* a free-standing (001) film of 6 cation layers cut from polar orthorhombic (Pca21) ZrO2, polar axis c, 1×2 cell, with 2 × (OH⁻ added on the positive face and H⁺ added on the negative face), doped with 2 Sc for Zr and 1 O vacancy per 53 Å² cell, dopants in the outermost cation layer at the polarization's positive face: r2SCAN+rVV10 (remark: not checked against measurements; includes a lasting rearrangement of the host) scandium dissolution energy (bixbyite Sc$_{2}$O$_{3}$ in, monoclinic ZrO$_{2}$ out) 0.037 eV per Sc
* free-standing β-Ga$_{2}$O$_{3}$ (100) slab (C2/m phase) with 6 cation layers, Sc-doped, 1 Sc for Ga per 35 Å² cell, dopants in the topmost cation plane, bare, 2 × 1 lateral supercell, indexing cell 12.2 × 3.0 × 5.8 Å: r2SCAN on r2SCAN+rVV10 geometries (remark: not checked against measurements) solution energy (taking up bixbyite Sc2O3 and giving off β-Ga2O3) 0.113 eV per Sc, change in vacuum-level discontinuity on dopant incorporation (surface near the dopants minus remote surface) -0.31 eV